First-principles data

When an ordered monolayer of the phosphonic acid C11H23O3P (R-PO(OH)2 → RPO3H* + ½ H2, R = undec-10-enyl) on Pt(111) (clean surface) (surface density 3.75 molecules per nm², 1 in each cell) is calculated with rev-vdW-DF2 (remark: this kind of calculation missed its lab check; such tilts were far too large), the tilt angle of the tails relative to the surface normal is 51 deg.

We ran rev-vdW-DF2 on an ordered monolayer of the amine C12H27N (R-NH2 → RNH2*, R = dodecyl) on uncoated MgO(100) substrate (surface density 3.79 molecules per nm², 1 in each cell) (remark: this kind of calculation missed its lab check; such tilts were far too large) and found that its tilt angle of the tails relative to the surface normal is 50 deg.

When an ordered monolayer of the sulfonic acid C4H10O3S (R-SO3H → RSO3* + ½ H2, R = butyl) on Au(111) (clean surface) (surface density 3.43 molecules per nm², 1 in each cell) is calculated with rev-vdW-DF2 (remark: this kind of calculation missed its lab check; such tilts were far too large; without the herringbone reconstruction), the tilt angle of the tails relative to the surface normal is 49 deg.

We ran rev-vdW-DF2 on an ordered monolayer of the amine C10H6F17N (R-NH2 → RNH2*, R = 1H,1H,2H,2H-perfluorodecyl) on bare WC(0001), ending in W (surface density 3.42 molecules per nm², 1 in each cell) (remark: this kind of calculation missed its lab check; such tilts were far too large) and found that its tilt angle of the tails relative to the surface normal is 32 deg.

When an ordered monolayer of the phosphonic acid C12H27O3P (R-PO(OH)2 → RPO3* + H2, R = dodecyl) on bare Ir(111) (3.93 molecules per nm², 1 per cell) is calculated with rev-vdW-DF2 (remark: this kind of calculation missed its lab check; such tilts were far too large), the tilt angle of the tails relative to the surface normal is 47 deg.

When an ordered monolayer of the carboxylic acid C5H10O2 (R-COOH → RCOO* + ½ H2, R = butyl) on Al(111) (clean surface) (surface density 3.63 molecules per nm², 1 in each cell) is calculated with rev-vdW-DF2 (remark: this kind of calculation missed its lab check; such tilts were far too large), the tilt angle of the tails relative to the surface normal is 73 deg.

We ran rev-vdW-DF2 on an ordered monolayer of the carboxylic acid C5H10O2 (R-COOH → RCOO* + H*, R = butyl, H* on a surface anion) on bare GaN(10-10) (3.04 molecules per nm², 1 per cell) (remark: this kind of calculation missed its lab check; such tilts were far too large) and found that its tilt angle of the tails relative to the surface normal is 88 deg.

We ran rev-vdW-DF2 on an ordered monolayer of the phosphonic acid C8H19O3P (R-PO(OH)2 → RPO3* + H2, R = octyl) on Rh(111) (clean surface) (surface density 3.22 molecules per nm², 1 in each cell) (remark: this kind of calculation missed its lab check; such tilts were far too large) and found that its tilt angle of the tails relative to the surface normal is 51 deg.